Compound & Space group & Theory & net magnetic moment μ [μ_B/atom] \\
\hline
hexagonal CsMnF3 & - & r2SCAN+U & 0.00 \\
tetragonal bismuth titanium nitride BiTi11N11 & No. 139 & r2SCAN & 0.00 \\